DFT results

At the DFT-LDA level, the (100) surface plane of Co3Pd (Imm2) (7.7 Å thick film) shows a density of states within about 0.2 eV of the Fermi energy of 1.221 states/eV per atom, a spin polarization around the Fermi energy of -80.63 % and a maximum site-projected spin moment of 1.990 Bohr magnetons.

At the DFT (PBEsol) level, the (100) surface plane of B2HfTi (Pmn2_1) (7.8 Å thick film) shows a density of states within about 0.2 eV of the Fermi energy of 0.575 states/eV per atom.

According to r2SCAN meta-GGA, the (11-20) surface plane of AsCV2 (P6_3/mmc) (6.1 Å thick film) has a density of states within about 0.2 eV of the Fermi energy of 0.766 states/eV per atom.

At the PW91 level, the (110) surface plane of B2 AlNi (6.1 Å thick film) shows a density of states within about 0.2 eV of the Fermi energy of 0.552 states/eV per atom.

According to DFT (PBEsol), the (110) surface of L10 CuNi (P4/mmm) (5.2 Å film) (remark: doubtful) has a density of states within about 0.2 eV of the Fermi energy of 1.765 states/eV per atom.

At the DFT (PBE) level, L12 Ni3Pt shows a density of states within about 0.2 eV of the Fermi energy of 1.576 states/eV per atom, a spin polarization around the Fermi energy of -70.34 % and a maximum site-projected spin moment of 0.726 Bohr magnetons.

At the DFT (PBEsol) level, a (110) film of YNbPd (about 9 Å thick, with Au for the outermost Pd) shows a density of states within about 0.2 eV of the Fermi energy of 1.263 states/eV per atom.

According to DFT (PBEsol), the (11-20) surface of Zr2CS MAX phase (P63/mmc) (8.5 Å film) has a density of states within about 0.2 eV of the Fermi energy of 0.467 states/eV per atom.

At the DFT (PBE) level, the (001) surface plane of rammelsbergite (As2Ni) (Pnnm) (8.8 Å thick film) shows a density of states within about 0.2 eV of the Fermi energy of 0.491 states/eV per atom.

At the LDA (VWN) level, the (111) surface of VPt3 (Pm-3m) (13.6 Å film) shows a density of states within about 0.2 eV of the Fermi energy of 1.216 states/eV per atom, a spin polarization around the Fermi energy of 63.47 % and a maximum site-projected spin moment of 1.272 Bohr magnetons.

According to DFT (PBEsol), B1 AsLa (remark: doubtful) has a density of states within about 0.2 eV of the Fermi energy of 0.100 states/eV per atom.

According to DFT-LDA, Te (Pm-3m) has a density of states within about 0.2 eV of the Fermi energy of 0.577 states/eV per atom and an average Fermi velocity of 15.61 10⁵ m/s.